Calculated properties

compound & space group & system & functional & remark & result \\
\hline
hydroxylated hexagonal La2O3(0001), with 10.0 OH per nm² & - & etch step HCl(g) → Cl (on 2 La) + H (on 1 OH) (HCl splitting its H-Cl bond, starting over La and O), 1.20 nm² cell & HSE06-D3(BJ)//r²SCAN+rVV10 & not checked against measurements; the surface has many forms, and lower ones may exist; the surface is metastable, as it has a lower form & E_rxn (product minus isolated reactants) -1.63 eV \\
entrance-channel complex of the gas-phase W(NH2)Br4 + NH3 → W(NH2)2Br3 + HBr protolysis & - & doublet & PW6B95-D3(BJ)//ωB97X-D3(BJ) & not checked against measurements; strong spin-orbit coupling is left out & ΔH(298 K) relative to separated reactants -98.3 kJ/mol \\
OH on Mo(321) at an initial Cp coverage of 2.4 nm⁻² & - & 1.67 nm² cell & rev-vdW-DF2 & the layer rearranges into a lower form than its reference & sum of net atomic Bader charges over the adsorbate -0.63 e; adsorption-induced work function shift Δφ 0.02 eV; maximum harmonic vibrational wavenumber of the adsorbate 3595 cm⁻¹ \\
one zirconium atom on free-standing monolayer 1H-MoSe2 with a vacancy of one molybdenum and three of its selenium neighbours (cut from the upper face) & - & - & HSE06+rVV10 on r²SCAN+rVV10 geometries & the same calculation in r2SCAN+rVV10 missed its lab check & E_bind at the most favourable binding site, free-atom reference, positive when bound 8.44 eV; ΔETS for atom permeation, referenced to the gas-phase atom -7.32 eV; ΔE at the most stable site, relative to an adatom on the defect-free sheet -5.87 eV; energy difference between the penetration transition state and an adatom on the pristine sheet, positive if the transition state is higher -4.75 eV \\
interstitial O in amorphous In-Ga-Zn-O with an In:Ga:Zn atomic ratio of 2:1:2 & - & at a site where it rests at charge 0 as a peroxide ion, with O bonded to Zn at 2.10 Å, In at 2.20 Å, In at 2.23 Å, and O bonded to In at 2.30 Å, In at 2.41 Å, In at 2.44 Å, Fermi level at the conduction band minimum, against ½O2 & r2SCAN meta-GGA & a learned potential made the glass; not checked against measurements, and a related check on crystals missed; a single hole may be bound too weakly; one site in one model & E_form, charge state -1 0.04 eV \\
clean Rh(111) surface & - & Ga atom (in a molecule with no bond to the surface; bonded to 3 C) of intact adsorbed GaEt3, coverage 1.01 per nm² & r²SCAN on r²SCAN+rVV10 geometries & at best metastable, as a reacted form is lower; a charge-transfer final state, so the main line may lie higher & net Bader charge of the core-ionized gallium atom, core-hole charge included 1.20 e; adsorbate's uptake of Bader electrons in response to core ionisation (overstates the charge transfer) 0.74 \\
hafnium zirconate & #7 & Ti–H complex (Ti_Hf–H_i), polar orthorhombic phase, Hf and Zr in alternate (001) planes, charge -3, spin 1, about C1 symmetry, nucleus: Zr with 7 O at 2.07 to 2.34 Å, 3.4 Å from the atom with the most spin & DD-PBE0 on HSE06 geometries & hardly checked against measurements for such a metal; the isotropic part lacks core polarization & anisotropic component (A∥ − A_iso)/2 of the ⁹¹Zr hyperfine tensor -0.28 MHz \\
bare rutile GeO2(110) & - & ordered monolayer of the phosphonic acid C10H6F17O3P (R-PO(OH)2 → RPO3H* + H*, R = 1H,1H,2H,2H-perfluorodecyl, H* on a surface anion) & optB88-vdW on rev-vdW-DF2 geometries & this kind of calculation missed its lab check; sensitive to the slab's thickness; at one density or more, a proton has passed between the heads, so the equation gives their average form; at one density or more, protons moved, so the layer isn't quite the equation's product & molecular areal density of lowest energy per molecule (candidates 2.24, 2.8 and 3.74) 2.80 molecules/nm² \\
hafnium(IV) oxide & #29 & F–Sc complex (F_O–Sc_Hf), charge +1, spin 1/2, on the O site with 3 Hf at a mean 2.10 Å, about C1 symmetry, nucleus: Hf with 7 O at 2.03 to 2.24 Å, 2.24 Å from the atom with the most spin & DD-PBE0 on HSE06 geometries & a lower, rearranged state exists; the electron may be partly the host's own; the isotropic part lacks core polarization & ¹⁷⁷Hf isotropic hyperfine parameter a_iso -15.1 MHz; dipolar ¹⁷⁷Hf hyperfine coupling constant T (A∥ = a_iso + 2T) -0.62 MHz \\
ZnInGaO4 & R3m & Ca on Ga's site, ordered model, charge -1, no free-carrier scattering, 1e20 defects/cm³ & HSE06 (partly with r²SCAN force constants) + T-matrix and Boltzmann transport & the same calculation in r2SCAN missed its lab check on dopants that give free carriers; the defect's scattering is probably a little low; the real, disordered material conducts heat much less well & average phonon-defect scattering rate at 1.5 THz 0.72 ns⁻¹ \\
clean Ru(0001) surface & - & band of the N-C stretch of CH3 bonded to N (mixed with the N-C stretch of CH2 bonded to N and Ru; one mode per cell) at the reacting site after the step NMe2* → MeN=CH2* + H* (earlier: NMe2 is adsorbed alone), 1.0 nm² cell & DFT (PBEsol) & the product may have lower forms & average length of the stretching bonds 1.457 angstrom \\
zircon-type hafnium(IV) silicate & - & Zn incorporated on the Hf sublattice, net spin 1 μB at charge -1 and 0 μB at charge -2 & HISS & one charge is never the lowest (negative U); such values missed their lab check & vertical emission energy for radiative electron capture at charge state -1 5.04 eV; vertical electron photoionization energy of the defect in charge state -2 7.85 eV; vertical emission energy for recombination of a valence band hole with the defect in charge state -2 0.36 eV; vertical optical transition energy for hole ionization at q = -1 3.17 eV \\
alpha-aluminium trifluoride & #167 & O incorporated on the F sublattice, with the pure elements as reservoirs & HSE06 hybrid DFT & not checked against measurements & defect formation energy at the valence band maximum (q = +2) 1.75 eV \\
fluorine-passivated Si(100)-2×1 surface with a single F on every dimer atom & - & C atom (in C2H6N; bonded to 3 H and N; one of 2 alike) of reacted Ti(NMe2)4 (split into C6H18FN3Ti (with F from the slab, with no bond to the surface) and C2H6N (on Si)), coverage 0.85 per nm² & PBEsol ΔSCF on r²SCAN+rVV10 geometries & not checked against measurements; other products may be lower & C 1s core-level shift vs. C bonded to 3 H and N in gas-phase Ti(NMe2)4, averaged over 8 such atoms 0.31 eV \\
amorphous mixed oxide of indium, gallium and zinc in the atomic proportions 1:3:6 & - & O atom (bonded to 1 Ga and 2 Zn; 2.68 Å from the defect) at an O vacancy holding one H (charge -1; as H on metal; the missing O was bonded to 4 Zn; nearest metals Zn at 1.6 Å, Zn at 1.8 Å, Zn at 1.8 Å, Zn at 2.3 Å and Zn at 3.1 Å) & r2SCAN meta-GGA & such values missed their lab check; a learned potential made the glass; metals trap two of the electrons, and in HSE06 such forms are almost never as stable as charge +1 & C_Q(¹⁷O) 3.50 MHz; η (EFG) 0.42 \\
third intermediate in the aqueous cleavage of the Si-Si bond of SiH2(NH2)-SiH3 (a cluster model of silicon-rich nitride) by HF2⁻ & - & 3 further explicit waters, etchant at 1 mol/L, associative path; at this point: with the bond broken and a new group on the center & ωB97M-V/SMD//B3LYP-D4 & - & q_IAO(central Si) 1.43 e; charge of the departing Si atom in the intrinsic atomic orbital basis -0.30 e \\
gaseous CH2SiH3 & - & name: silylmethyl radical & binary-encounter-Bethe (BEB) theory on G0W0 levels//ωB97X-D3(BJ) & not checked against measurements & electron energy at the ionization cross section maximum 64 eV \\
the aqueous cleavage of the Si-Si bond of Si(OH)3-SiH2SiH3 (a cluster model of silicon) by water & - & 3 further explicit waters, in pure water, an alternative to the lowest path found, associative path & LC-ωPBE-D3(BJ)/SMD//B3LYP-D4 & this method missed its lab check & ΔG‡ at 25 °C (maximum rise in G from the reactants or any prior minimum) 111.0 kJ/mol \\
CO on α-cristobalite SiO2 (101) with 4.9 NH2 per square nanometre & - & coverage 0.61 per nm², intact & r²SCAN+rVV10 & not checked against measurements; the surface is metastable, as it has a lower form; at best metastable, as a reacted form is lower in r2SCAN+rVV10 & energy of adsorption, negative when adsorption is favorable -0.20 eV \\
Pt(acac)2 + CH3 → Pt(CH3C(O)CHC(CH2)O)(acac) + CH4 in the gas phase & - & acac: acetylacetonate & PBE0-D3(BJ)//ωB97X-D3(BJ) & the same calculation in ωB97M-V missed its lab check on transition metals' reaction enthalpies & heat of reaction ΔH at 298 K -48.1 kJ/mol \\
cobalt metal & #194 & in tension along [2-1-10], other stresses relaxed & DFT (PBEsol) & - & total magnetic moment of the 2-atom cell at a tensile strain of 0% 3.14 μB; total magnetic moment of the 2-atom cell at a tensile strain of 1% 3.15 μB; total magnetic moment of the 2-atom cell at a tensile strain of 2.5% 3.16 μB; total magnetic moment of the 2-atom cell at a tensile strain of 5% 3.17 μB; total magnetic moment of the 2-atom cell at a tensile strain of 6.2% 3.19 μB; total magnetic moment of the 2-atom cell at a tensile strain of 7.5% 3.2 μB \\
amorphous mixed oxide of indium, gallium and zinc in the atomic proportions 3:2:1 & - & O atom (bonded to 3 In and 1 Ga; 3.99 Å from the defect) at interstitial H (charge +1; as a hydroxyl; nearest metals Ga at 2.3 Å, Zn at 2.5 Å, Ga at 2.7 Å, In at 2.7 Å and Ga at 3.0 Å) & LAK on r²SCAN geometries & such values missed their lab check; a learned potential made the glass & C_Q(¹⁷O) 2.81 MHz \\
gallium mononitride & - & Ru incorporated on the Ga sublattice, charge 0, spin 1/2, about Cs symmetry, nucleus: Ga with 4 N at 1.94 to 1.95 Å, 3.24 Å from the atom with the most spin, mean of 2 alike & r²SCAN on HSE06 geometries & the isotropic part lacks core polarization; in a test radical the isotropic part was over 25% off the all-electron value & A_iso(⁶⁹Ga) 70.9 MHz; ⁶⁹Ga anisotropic hyperfine parameter b (A∥ = a + 2b) 2.56 MHz \\
TiSi2 & Fddd & free-standing 2.98 nm thick (001) film, with a the shortest axis and c the longest, 14 atomic layers, with 5.1 N atoms/nm² adsorbed in an ordered layer on the top face, 300 K, current along [1-10] & r2SCAN meta-GGA & not checked against measurements; magnetic here, unlike the bulk, perhaps spuriously; functionals differ widely on its moments & ballistic conductance per unit width for a Fermi level shift of -0.2 eV 20.7 G₀/nm; ballistic conductance per unit width for a Fermi level shift of -0.1 eV 18.9 G₀/nm; ballistic conductance per unit width for a Fermi level shift of +0.1 eV 17.2 G₀/nm; ballistic conductance per unit width for a Fermi level shift of +0.2 eV 17.4 G₀/nm \\
hydroxylated MgO(111), with 13.1 bridging OH per nm², after replacing 13.1 OH per nm² by F & - & removal of one surface atom as MgF2(g), 0.92 nm² cell & rev-vdW-DF2//r²SCAN+rVV10 & not checked against measurements; an upper bound & lowest removal energy found among the sites, with any ligands supplied by the surface 6.26 eV \\
α-Al2O3 & R-3c & Mo on Al's site, charge +2, spin 1/2, about C1 symmetry, nucleus: Al with 6 O at 1.80 to 2.06 Å, 2.89 Å from the atom with the most spin & HSE06 hybrid DFT & - & ²⁷Al quadrupolar coupling constant -3.30 MHz; quadrupole asymmetry parameter 0.31; atomic spin population (Voronoi partitioning) 0.004 electrons; l = 0 projected spin population in the atom's PAW sphere 0.002 electrons; l = 1 component of the spin population in the atom's PAW sphere 0.001 electrons \\
amorphous mixed oxide of indium, gallium and zinc in the atomic proportions 4:1:1 & - & O atom (bonded to 1 In, 1 Ga and 1 Zn; to 1 In, 2 Ga and 1 Zn without the defect; 2.37 Å from the defect) at an O vacancy (charge +2; the missing O was bonded to 2 In, 1 Ga and 1 Zn; nearest metals Zn at 2.2 Å, Ga at 2.3 Å, In at 2.5 Å, In at 2.5 Å and Ga at 3.2 Å) & r2SCAN meta-GGA & such values missed their lab check; a learned potential made the glass; includes a lasting rearrangement of the glass & C_Q(¹⁷O) 3.40 MHz; η (EFG) 0.64 \\
single Sc-for-Ir substitution 2.3 Å under the mixed Al–Ir termination of IrAl(110) & - & - & r²SCAN+rVV10 on rescaled rev-vdW-DF2 geometries & the same calculation in rev-vdW-DF2 missed its lab check on pure metals & E_sub (Sc replacing Ir, solid Sc and Ir as references) 0.39 eV; impurity segregation energy, E(this site) − E(same site type 4.4 Å deep) -1.16 eV \\
reaction HCl* → Cl* + H* on Al-terminated Al3Ta(110) precovered with 8.6 Cl per nm² & - & 1.4 nm² cell & rev-vdW-DF2 & this method missed its lab check on clean surfaces' barriers; the surface itself rearranges; the layer has a lower arrangement that the search missed; may include a further rebuilding of the surface & activation energy (Ea) relative to the adsorbed reactant state 0.73 eV \\
Ge4Se3S & P-1 & Li on Ge's site, an ordered alloy, on the 2i site with 1 S + 2 Se neighbours at a mean 2.53 Å & r²SCAN+rVV10 & - & r_min(Li–S), charge state q = -1 2.40 angstrom; Δr(Li) from the lattice site, q = -1 0.25 angstrom \\
GaAs (F-43m) with F on 6.25% of the As sites (1.4×10²¹ cm⁻³) & - & periodic array of neutral dopants, at the undoped r2SCAN lattice, site symmetry mm2, no spin-orbit coupling & HSE06 on r²SCAN geometries & not checked against measurements; the host is distorted throughout the cell & height of the L valley above the bottom of the conduction band in the pure host 0.414 eV; change in L-valley energy upon doping, measured from the conduction band edge -0.182 eV \\
rutile tin(IV) oxide & #136 & Zn incorporated on the Sn sublattice, charge -1, spin 1/2, about Cs symmetry, nucleus: Sn with 6 O at 2.01 to 2.08 Å, 4.69 Å from the atom with the most spin & HSE06 hybrid DFT & the isotropic part lacks core polarization & principal ¹¹⁹Sn hyperfine coupling constant of smallest magnitude 15.6 MHz; ¹¹⁹Sn hyperfine A-tensor eigenvalue with the second-largest absolute value 15.6 MHz; tin-119 hyperfine tensor eigenvalue with the largest absolute value 16.7 MHz \\